r2SCAN run on VAl3 (space group I4/mmm), D022 structure, in tension along [001], other stresses relaxed (remark: run without spin, though a magnetic state lies lower at the highest stress; past the first instability in r2SCAN) finished: min. V-Al distance at max. stress (neighbors defined at zero strain) = 2.61 angstrom, length of the longest original V–Al bond at the stress maximum = 3.17 angstrom, shortest Al–Al bond length at peak stress among bonds present in the unstrained crystal = 2.61 angstrom, longest Al–Al bond length at peak stress (bonds as defined in the unstrained crystal) = 3.17 angstrom